Computed values

At the revPBE level, tetragonal In2AsSb in P-4m2 (remark: doubtful: the k-mesh, or the interpolation on it, may be too coarse) shows a longitudinal sound velocity v_l (polycrystalline) of 3.529 km s⁻¹, a transverse acoustic velocity v_T in polycrystalline form of 1.951 km s⁻¹ and a Debye temperature from elastic constants of 200.1 K.